DFT results

MgCu3Ga2 [P63/mmc], (10-10)-oriented surface, 10.8 Å thick layer
functional: HISS
remark: doubtful: it includes the strain energy of another functional's geometry
γ_surf: 1.31 J/m2

Mg3Sc3Rh2 [P-62m], neutral Sc vacancy (V_Sc), cell size N_atoms = 24
functional: r2SCAN
mean outward NN displacement Δr around the defect: -0.029 Å
maximum atomic displacement in the host lattice: 0.245 Å

MnRhTe, thin film exposing the (110) face, ~11 Å thick, indexed on the ordered crystal's axes, outermost Mn replaced by Ni
functional: PBEsol
workfunction: 4.52 eV

AuAg3 [I4/mmm]
functional: HSE06
remark: doubtful
mean density of states in a window of roughly ±0.4 eV centred on EF: 0.231 states/eV per atom

NaClF2 [R-3m], (10-10) surface, 5.4 Å film
functional: PET-MAD-S 1.6+D3(BJ) (machine-learned potential)
γ_surf: 0.42 J/m2

PtAuAgZn [P4mm], Mn substituting for Pt (Mn_Pt), 1 out of 8
functional: r2SCAN
unit cell dimension a: 2.864 Å
lattice parameter c: 7.729 Å
avg. dopant–NN distance (12 neighbors): 2.782 Å
relative change in mean atomic volume: 0.278 %

HfZr3SeTe7 [Pm], neutral Te vacancy (V_Te) (site 4 of 7), 24-atom supercell, referenced to the pure elements
functional: r2SCAN+SOC
remark: doubtful: it includes the strain energy of another functional's geometry
energy of formation: 3.10 eV

LuCuO2 [R-3m], (11-20)-oriented surface, 6.8 Å thick layer
functional: HSE06
average nearest-neighbor distance: 1.890 Å
film thickness (nucleus to nucleus): 5.069 Å
shortest interatomic distance: 1.807 Å